Simulation summary

| Compound | Theory | Closest Zr(ads)–Al(surf) contact [Å] | d_Zr–Br of the adsorbed species [Å] |
|---|---|---|---|
| ZrBr adsorbed on Al-terminated D023-ZrAl3(110) | rev-vdW-DF2 | 2.77 | 2.52 |